r²SCAN+rVV10 gives an O atom (in HHfI2O; bonded to H and Hf; accepting an H bond from O) of the adsorbed product of the step O-HfI3* + H2O → O-HfI2(OH)* + HI (earlier: HfI4 binds at O-H and loses I as HI) on hydroxylated α-cristobalite SiO2(101) (single silanols, 4.9 OH/nm²) (adsorbate coverage of 0.61 per nm²) (remark: the product may have lower forms) a length of the O–H bond of 0.96 Å, a length of the O–Hf bond of 1.97 Å, a H···acceptor distance of the hydrogen bond accepted from O of 1.83 Å and a Δz above the uppermost heavy atom of the adsorbate-free surface of 1.5 Å. r²SCAN+rVV10 predicts that an O atom (bonded to H and O; donating an H bond to O) of intact adsorbed H2O2 on bare α-Al2O3(0001) (coverage 0.73 per nm²) has a length of the O–H bond of 1.00 Å, an oxygen–oxygen bond length of 1.46 Å, a hydrogen-bond distance from the donated H to the O acceptor of 1.72 Å and a Δz above the uppermost heavy atom of the adsorbate-free surface of 2.4 Å.